Calculated properties

## SiHOC(CH3)(CHC(CH3)(O))* → acac* + SiH* on Ni/Si-terminated NiSi(111), acac: acetylacetonate
optB88-vdW//rev-vdW-DF2 results
remark: the same calculation in rev-vdW-DF2 missed its lab check
activation barrier from the adsorbed reactant: 0.64 eV

## interstitial Ga atom in a-SiOₓ (x = 1.5), q = +1, average of the lowest-energy sites of the cells
DFT-r2SCAN results
remark: the glass is a bond-switching model
net spin moment: 0 μB

## reaction Ir(CH2CHCCH2)(Cp)* → Ir(Cp)* + CH2CHCCH2* on Ir(211)
harmonic transition-state theory on r2SCAN+rVV10//rev-vdW-DF2 results
remark: the same calculation in rev-vdW-DF2 missed its lab check on barriers
log10 of the forward rate constant in s⁻¹ (200 °C): 9.3
log10 of the forward rate constant in s⁻¹ (300 °C): 10.1
log10 of the forward rate constant in s⁻¹ (400 °C): 10.7
log10 of the backward rate constant in s⁻¹ (300 °C, per site at unit coverages): 6.3

## Pt monomer on monolayer MoS2
HSE06//r2SCAN+rVV10 results
remark: the same calculation in r2SCAN+rVV10 missed its lab check on barriers
hopping diffusion barrier in the easiest direction: 0.633 eV

## the reaction CH3CH(CH3)OH* → CH3C(CH3)OH* + H* on Rh(111) precovered with 9.9 CO per nm², 1.01 nm² cell
optB88-vdW//rev-vdW-DF2 results
remark: the same calculation in rev-vdW-DF2 missed its lab check on clean surfaces' barriers; the barrier may be too low, as DFT didn't follow the whole path; any barrier to entering the layer is left out
energy of the transition state relative to the gas-phase reactant: -0.02 eV

## the aqueous reaction NH2OH + Si(OH)(NHSiH3)3 → Si(OH)(ONH2)(NHSiH3)2 + SiH3(NH2), undissociated molecules at 1 mol/L in pure water, no explicit solvent
r2SCAN-D4/SMD//B3LYP-D4 results
remark: checked against only a few measurements
Gibbs energy of reaction at 25 °C: -28.7 kJ/mol

## gaseous Co(CO)2(NO)(NCMe)⁻, doublet, anion of: (acetonitrile)dicarbonyl(nitrosyl)cobalt
ωB97X-D3(BJ) results
remark: the ion is at best metastable
N-Co-N angle: 93 degrees

## wurtzite AlN (P63mc), As-on-Al substitution (As_Al), charge +1, spin 1/2, about Cs symmetry, nucleus: Al with 4 N at 1.88 to 1.90 Å, 7.71 Å from the atom with the most spin, mean of 2 alike
PBEsol on HSE06 geometries results
remark: this charge is never the stable one
quadrupole coupling eQVzz/h of ²⁷Al: 1.70 MHz
net spin on the atom (in its Voronoi cell): 0.002 electrons

## amorphous InGaZnO4 of low density (5.24 g/cm³), O atom (bonded to 1 In and 2 Ga; to 2 In, 1 Ga and 1 Zn without the defect; 2.85 Å from the defect) at an O vacancy holding two H (charge +2; as one H on metal and a hydroxyl; the missing O was bonded to 2 In and 2 Zn; nearest metals Zn at 1.9 Å, Zn at 2.0 Å, In at 2.3 Å, In at 2.7 Å and Ga at 3.5 Å)
DFT-r2SCAN results
remark: such values missed their lab check; a learned potential made the glass
quadrupole coupling C_Q of ¹⁷O: 5.94 MHz
field-gradient asymmetry η: 0.24

## a-Al2O3/a-SiO2 interface with a nearby oxygen vacancy, 1.2 Å deep in the a-Al2O3 layer measured from interface 1, bonded to 3 Al
DFT-r2SCAN results
remark: one site in one model; a nearby site is lower; a lower state of another sort isn't counted; includes a wider rearrangement of the stack; a lower structure may be missing; the same calculation in HSE06 missed its lab check
effective correlation energy U (charge +1): -0.37 eV

## bare Cu(111) versus amorphous HfO2 with 6.7 OH per nm², initial uptake of (cyclopentadienyl)tris(dimethylamido)hafnium after the inhibitor pyridine (100 Pa; a layer with a one-molecule gap in each cell wherever it stays), precursor at 10 Pa
transition-state theory on rev-vdW-DF2//r2SCAN+rVV10 (no better than guessing on published processes) results
remark: this method missed its lab check on sticking probabilities; first steps on ideal surfaces, not a film's selectivity; one patch of a glass that a learned potential made; this approach missed its lab check on selectivity; uptake on Cu(111) is rough
log10 of the uptake rate on Cu(111) over that on HfO2 (150 °C): -1.6
log10 of the uptake rate on Cu(111) over that on HfO2 (250 °C): -2.5
log10 of the uptake rate on Cu(111) over that on HfO2 (350 °C): -2.8

## Σ11 (113)[1-10] symmetric tilt grain boundary in rock-salt TaC
DFT-r2SCAN results
remark: not checked against measurements
grain boundary energy: 1.977 J/m²
excess volume per area: 0.10 Å

## gas-phase dissociative electron attachment e⁻ + HfCl3(SMe) → HfCl2(SMe) + Cl⁻
r2SCAN-D4//ωB97X-D3(BJ) results
remark: not checked against measurements
thermochemical threshold energy at 0 K: 1.75 eV

## gaseous SOF, name: fluorooxosulfur
ωB97M-V//ωB97X-D3(BJ) results
S 3p share of the orbital emptied by vertical ionization: 58 %
O 2p share of the orbital emptied by vertical ionization: 33 %
F 2p share of the orbital emptied by vertical ionization: 7 %
root-mean-square radius of the orbital emptied by vertical ionization: 1.4 Å

## CaSi2 (R-3m), Si-on-Ca antisite (Si_Ca)
DFT-r2SCAN results
relaxation volume (96-site supercell): -6.7 Å³
Bader charge of the antisite Si atom: 0.08 e

## (0001)-oriented α-quartz (SiO2) with 9.7 × 10¹⁴ geminal surface hydroxyls per cm², etch step (*O)SiF3 + PF5(g) → *OPF4 + SiF4(g) (PF5 breaking the last Si-O back bond; once the site has reacted with 1 HF), 1.44 nm² slab model
HSE06-D3(BJ)//r2SCAN+rVV10 results
remark: not checked against measurements; other bonds change too
reaction energy (from the separated reactants to the separated products): -0.25 eV
reaction energy (from the separated reactants to the adsorbed products, before desorption): 1.85 eV